- isolated Ti adatom at the A-type step (square microfacet) of Cu(111): DFT-PBEsol (remark: the same calculation in r2SCAN+rVV10 missed its lab check on barriers; the adatom is metastable, as it's lower once it enters or rearranges the surface) hopping barrier on the upper terrace 0.006 eV, hopping barrier along the step's foot 0.237 eV, barrier for descending the step by a hop, from its upper edge 0.953 eV, Ehrlich-Schwoebel barrier by a hop (descent saddle less terrace saddle) 0.947 eV, barrier for descending the step by exchange, from its upper edge 0.287 eV, Ehrlich-Schwoebel barrier by exchange (descent saddle less terrace saddle) 0.280 eV
- single Ir adatom at a close-packed step on vicinal Ni(100): r2SCAN+rVV10 (remark: this method missed its lab check on barriers; the adatom is metastable, as it's lower once it enters or rearranges the surface) hopping barrier on the upper terrace 1.173 eV, hopping barrier along the step's foot 0.638 eV, barrier for descending the step by a hop, from its upper edge 1.779 eV, Ehrlich-Schwoebel barrier by a hop (descent saddle less terrace saddle) 0.767 eV, barrier for descending the step by exchange, from its upper edge 0.743 eV, Ehrlich-Schwoebel barrier by exchange (descent saddle less terrace saddle) -0.270 eV
- isolated Ag adatom at the A-type step (square microfacet) of Hf(0001): RPBE (remark: the same calculation in r2SCAN+rVV10 missed its lab check on barriers; the slab's magnetism may be an artefact) hopping barrier on the upper terrace 0.128 eV, barrier for descending the step by a hop, from its upper edge 0.425 eV, Ehrlich-Schwoebel barrier by a hop (descent saddle less terrace saddle) 0.433 eV, barrier for descending the step by exchange, from its upper edge 1.180 eV, Ehrlich-Schwoebel barrier by exchange (descent saddle less terrace saddle) 1.187 eV
- isolated In adatom at the A-type step (square microfacet) of Ag(111): DFT-PBEsol (remark: the same calculation in r2SCAN+rVV10 missed its lab check on barriers) hopping barrier on the upper terrace 0.049 eV, hopping barrier along the step's foot 0.230 eV, barrier for descending the step by a hop, from its upper edge 0.290 eV, Ehrlich-Schwoebel barrier by a hop (descent saddle less terrace saddle) 0.256 eV, barrier for descending the step by exchange, from its upper edge 0.232 eV, Ehrlich-Schwoebel barrier by exchange (descent saddle less terrace saddle) 0.199 eV